First-principles data

HSE06 run on ZrCuSn [P63mc, no. 186], (11-20) facet, 6.6 Å thin film finished: work function = 4.16 eV
HSE06 run on Hf5C4N [I4/m], (100) surface, 10.9 Å film (remark: doubtful) finished: work function = 3.40 eV
r2SCAN run on Ta2Al3 [Fdd2, no. 43], (100) facet, 9.1 Å thin film finished: work function = 4.25 eV
LDA run on MoPt [P4/mmm, no. 123], (101) facet, 4.5 Å thin film finished: work function = 5.37 eV
HSEsol run on FePdNi4 [C2/m, no. 12], (100) facet, 15.1 Å thin film finished: work function = 4.24 eV
HISS+SOC run on Ba2Sr3Ca4 [C2/m, no. 12], (001) facet, 8.6 Å thin film finished: work function = 2.60 eV
LDA run on Ca5Pd2 [C2/c, no. 15], (001) facet, 3.8 Å thin film finished: work function = 2.92 eV
PBEsol run on Pd8SbTe2 [C2/m, no. 12], (100) facet, 14.2 Å thin film finished: work function = 4.54 eV
r2SCAN run on Ti3Fe2Pd, (110) film, about 8 Å thick (on the ordered crystal's own axes), with Mn for the outermost Fe finished: work function = 4.53 eV
r²SCAN+SOC run on SiSn [I213], (001) surface, 14.3 Å film, hydrogen-capped finished: work function = 4.35 eV
r2SCAN run on PtPd2Cu [Cmcm], (110) surface, 10.8 Å film finished: work function = 4.97 eV
HSE06 run on Hf2Co2Au [P4/mbm, no. 127], (100) facet, 10.4 Å thin film finished: work function = 3.83 eV
LDA run on RuPt [P-6m2, no. 187], (11-20) facet, 8.2 Å thin film finished: work function = 5.33 eV
PBEsol run on AuCu3 [I4/mmm, no. 139], (100) facet, 7.4 Å thin film finished: work function = 4.76 eV
HSE06 run on NbMoRuC [P-6m2], (11-20) surface, 7.5 Å film finished: work function = 3.91 eV
HSE06 run on MoNi2 [P6/mmm, no. 191], (10-11) facet, 10.2 Å thin film finished: work function = 4.64 eV
r²SCAN+SOC run on Ag3Cu [P4/mmm], (110) surface, 6.0 Å film finished: work function = 4.28 eV
HSE06 run on V2ZnN [R-3m, no. 166], (11-20) facet, 7.1 Å thin film finished: work function = 3.62 eV
r2SCAN run on Y2ZnIn [Fm-3m, no. 225], (110) facet, 5.1 Å thin film finished: work function = 3.51 eV
HISS run on Mo5Ir4Ni [P4/mmm], (101) surface, 10.8 Å film (remark: doubtful) finished: work function = 4.40 eV
r2SCAN run on MgY2S3 [P-3m1], (10-10) surface, 9.8 Å film finished: work function = 3.65 eV
r2SCAN run on Hf3Ti2C2N3 [Imm2, no. 44], (010) facet, 6.7 Å thin film finished: work function = 2.76 eV
mBEEF run on Ca2AlF8 [C2/m], (100) surface, 4.4 Å film finished: work function = 7.31 eV
r2SCAN run on Nb5SiAs2 [I4/mcm, no. 140], (101) facet, 11.4 Å thin film finished: work function = 3.95 eV